Computed values

Compound & Case & Method & Remark & Mean initial-state O 1s binding-energy shift (relative to the same atoms without the defect) [eV] \\
\hline
amorphous-phase InGaZnO$_{4}$ & 12 O atoms (those within 4 Å of the defect) at interstitial H (charge -1; as H on metal; nearest metals Ga at 1.6 Å, Ga at 2.6 Å, In at 2.7 Å, Zn at 2.9 Å and Ga at 3.0 Å) & r2SCAN meta-GGA & not checked against measurements; a learned potential made the glass; usually not the lowest form at this charge; without the cell's charged background, about 0.2 eV higher per unit of positive charge & -0.21 \\